Computed values

HISS gives a C dangling bond with three Si neighbors and an added F atom near the polar 4H-SiC/SiO2 interface in model 2 (d = 1.0 Å into 4H-SiC, interface 2: SiO2/C-face 4H-SiC(000-1)) (remark: one site in one model; the site was built around H, so may be tight; a lower structure may be missing; not checked against measurements) an energy released on binding a free F atom, with the defect in charge state 0 both before and after of 3.49 eV, an Eb(F) (free-atom reference, EF = EV of 4H-SiC, positive if bound) of 3.49 eV, a binding energy with respect to free atomic fluorine for a mid-gap Fermi level in 4H-SiC (positive means favourable) of 3.49 eV and a F binding energy Eb (free-atom reference, positive if bound, EF at the 4H-SiC CBM) of 1.80 eV.